Calculated properties

* P on the Al site at the coincidence interface between Al3Sc(111) and N-terminated TiN(111), area per solute 0.87 nm², supercell with 1:4 surface cells, rotation angle 0°, in-plane strains in TiN of -3.4% and -3.4%: GGA-PBEsol (remark: not checked against measurements; an idealized interface, with no sites tried inside the TiN) ΔE_seg for the lowest-energy segregation site, bulk Al3Sc substitutional reference (negative = attractive) -0.28 eV